Computed values

formula & symmetry & functional & result \\
\hline
Ni6SiO8 & #225 & r2SCAN+U & total magnetic moment per atom 0.00 μ_B/atom \\
CaGe2S2 & #164 & r2SCAN+rVV10 & volumetric mass density 3.70 g/cc; decomposition energy (negative if stable) 98 meV atom⁻¹; crystal binding energy relative to isolated atoms 4.33 eV per atom \\
Zr2Mo & P-3m1 & r2SCAN+D4 & total magnetic moment per atom 0.00 μ_B/atom \\
Gd3GaO6 & #36 & r2SCAN meta-GGA & phonon mean free path at 50% cumulative lattice thermal conductivity at 300 K (BTE, r2SCAN) 65.3 nm; four-phonon scattering fraction for heat-carrying modes at 300 K from the Boltzmann transport equation with r2SCAN 5.6 %; ratio of lattice thermal conductivity to coefficient of linear thermal expansion at 300 K (r2SCAN) 0.58 MW/m \\